{"compound": "Ga7AlAs8", "space_group": "F-43m", "system": "Li on Al's site, an ordered alloy, with the pure elements as reservoirs", "method": "hybrid DFT (HSE06)", "remark": "not checked against measurements", "energy of defect formation with the Fermi level at the gap centre [eV]": 1.29, "ground-state defect charge for EF − EV = Eg/2 [e]": -2, "E_f(q = -1, EF = E_VBM) [eV]": 2.43, "E_f(q = -2, EF = E_VBM) [eV]": 2.78}
{"compound": "luzonite AlGa3As4", "space_group": "P-43m", "system": "silicon on the gallium site (SiGa), an ordered alloy, with the pure elements as reservoirs", "method": "r2SCAN with HSE06 band edges", "remark": "not checked against measurements", "energy of defect formation with the Fermi level at the gap centre [eV]": 1.05, "ground-state defect charge for EF − EV = Eg/2 [e]": 1}
{"compound": "rhombohedral Bi2Se3", "system": "tantalum in an interstitial position (Ta_i), with the pure elements as reservoirs", "method": "r2SCAN+rVV10 with HSE06 band edges", "remark": "a lower state may be missing; an unsure finite-size correction; not checked against measurements", "energy of defect formation with the Fermi level at the gap centre [eV]": -0.03, "ground-state defect charge for EF − EV = Eg/2 [e]": 5}
{"compound": "cubic Sc2O3", "space_group": "Ia-3", "system": "palladium in an interstitial position (Pd_i), with the pure elements as reservoirs", "method": "r2SCAN with HSE06 band edges", "remark": "a lower state may be missing; not checked against measurements", "energy of defect formation with the Fermi level at the gap centre [eV]": 4.63, "ground-state defect charge for EF − EV = Eg/2 [e]": 1}